Computed values

formula, symmetry, system, method, remark, result
orthorhombic Mo2Rh4CoNi, "Ima2, orthorhombic", -, hybrid DFT (HSE06), -, density of states within about 0.4 eV of the Fermi level 0.460 states/eV per atom; spin polarisation near the Fermi level 6.68 %; largest spin moment on one atom 2.200 μB
(110) tetragonal VSnO4 surface, "I41md, tetragonal", 9.2 Å thick film, DFT (LDA), -, density of states within about 0.2 eV of the Fermi level 0.422 states/eV per atom; spin polarisation near the Fermi level 61.01 %; largest spin moment on one atom 1.208 μB
(001) cubic NaRhF6 surface, "Fm-3m, cubic", 4.2 Å thick film, DFT (r2SCAN), -, ionization energy 7.87 eV
YSn3, -, "(111) film, about 11 Å thick", DFT (PBEsol), -, lattice constant a 6.563 Å; mean distance to the nearest neighbour 3.138 Å; height between the outermost atoms 8.194 Å
(100) tetragonal MnFe2Ni3 surface, "P4/nmm, tetragonal", 5.2 Å thick film, DFT (LDA), -, net moment 1.78 μB/atom
Hf2TiNi, P4/mmm, -, PET-OMat-S (machine-learned potential), -, shear modulus (Hill average) 41.01 GPa; Young's modulus (Hill average) 110.5 GPa; elastic constant C11 179.8 GPa; elastic constant C12 77.89 GPa; elastic constant C13 108.7 GPa; elastic constant C33 136.4 GPa
tetragonal La12AgAl3, "P4/mmm, tetragonal", -, r²SCAN+rVV10+SOC, -, density of states within about 0.4 eV of the Fermi level 1.180 states/eV per atom
tetragonal TiNiSi2, "P4/nmm, tetragonal", -, DFT (r2SCAN), -, lattice constant a 3.575 Å; lattice constant c 8.285 Å; density 5.105 g/cm³; mean distance to the nearest neighbour 2.440 Å; shortest distance between two atoms 2.301 Å
trigonal Mg3Y3IrPt2, "P31m, trigonal", "neutral Pt_Mg center, periodic cell with 27 atoms", r²SCAN+SOC, -, density of states within about 0.4 eV of the Fermi level 0.584 states/eV per atom
tetragonal Lu2MoO6, "I-42m, tetragonal", -, PET-MAD-S 1.6 (machine-learned potential), -, shear modulus (Hill average) 44.82 GPa; Young's modulus (Hill average) 121.0 GPa; elastic constant C11 167.3 GPa; elastic constant C12 123.8 GPa; elastic constant C13 100.7 GPa; elastic constant C33 229.9 GPa
orthorhombic NaSr3Sb2H, "Immm, orthorhombic", -, DFT (PBEsol), -, energy of formation -0.89 eV/atom
LaYO3, P-6m2, "neutral Y vacancy, 30-atom cell", DD-RSH-CAM, -, computed widest gap near the Fermi level 2.645 eV; computed gap between filled and empty levels 0.982 eV; net spin moment of the cell 3 μB; largest spin moment on one atom 0.480 μB
trigonal Sc2Ir3Ga, "P-3m1, trigonal", -, DFT (r2SCAN), -, lattice constant a 4.442 Å; lattice constant c 10.89 Å
orthorhombic K3NbSe2Te2, "Fmm2, orthorhombic", -, DFT (PBEsol), -, lowest optical phonon at the zone centre (negative if imaginary) 46.94 cm⁻¹
orthorhombic V12Al3Ge, "Pmmm, orthorhombic", "Ga_Al center (site 2 of 2), 1-in-6 replacement", DFT (r2SCAN), -, density of states within about 0.4 eV of the Fermi level 1.281 states/eV per atom
hexagonal ordered Si0.5Ge0.5, "P-6m2, hexagonal", -, DFT (r2SCAN), -, volume 21.3 Å³/atom
orthorhombic InGa3P3As, "Amm2, orthorhombic", "Sn_Ga center (next to 1 As and 3 P), 1-in-12 replacement", SevenNet-l3i5 (machine-learned potential), -, substitution energy 0.70 eV
Os2SiGe, P21, -, DFT (r2SCAN), -, energy of formation -0.13 eV/atom
hexagonal La5Pb3Se, "P63/mcm, hexagonal", -, HISS, -, density of states within about 0.4 eV of the Fermi level 0.509 states/eV per atom
Cd4FeOTeSe3, P1, -, SevenNet-l3i5 (machine-learned potential), -, bulk modulus 46 GPa
Pd3Cu13, Amm2, "neutral Pd-on-Cu antisite (site 6 of 7), 32-atom cell", DFT (PBEsol), -, density of states within about 0.4 eV of the Fermi level 0.337 states/eV per atom
tetragonal TaSi2, "I4/mmm, tetragonal", -, hybrid DFT (HSE06), -, density of states within about 0.4 eV of the Fermi level 0.236 states/eV per atom
InAl4P5, Cm, "Mg substituting for In, 1 in 5", DFT (r2SCAN), -, substitution energy 0.48 eV
orthorhombic CuAg3V4O12, "Immm, orthorhombic", -, PBEsol+DMFT, -, largest lasting moment of a d shell in the paramagnet 0.804 μB; largest instantaneous moment of a d shell 1.516 μB
tetragonal Pd9Sn2Bi, "P4/mmm, tetragonal", "neutral Vac_Sn center, 24-atom host supercell, chemical potentials taken from the elemental phases", SCAN+rVV10, doubtful: it includes the strain energy of another functional's geometry, defect formation energy 3.44 eV
cubic BaSi2, "P4332, cubic", "Ti_Ba center, 1-in-8 replacement", hybrid DFT (HSE06), -, substitution energy 2.05 eV
rhombohedral ordered Hf0.5Zr0.5Cu3, "R-3, rhombohedral", -, vdW-DF3-opt2, -, density of states within about 0.2 eV of the Fermi level 0.665 states/eV per atom
(100) tetragonal RuRh2Pt surface, "I-4m2, tetragonal", 9.5 Å thick film, HSE03, -, work function 5.26 eV
(110) cubic SrNiSi surface, "P213, cubic", 8.8 Å thick film, DFT (PBEsol), -, density of states within about 0.2 eV of the Fermi level 0.478 states/eV per atom
cubic NbIrCu4, "F-43m, cubic", "Ru_Cu center, 1-in-16 replacement", r²SCAN+rVV10, -, density of states within about 0.4 eV of the Fermi level 0.428 states/eV per atom
tetragonal Ni3AuZn2, "P4/mmm, tetragonal", -, vdW-DF-cx, doubtful: it includes the strain energy of another functional's geometry, energy of formation -0.15 eV/atom
tetragonal Ru2Al3, "I4/mmm, tetragonal", "Cd_Ru center, 1-in-10 replacement", DFT (PBEsol), -, density of states within about 0.4 eV of the Fermi level 0.287 states/eV per atom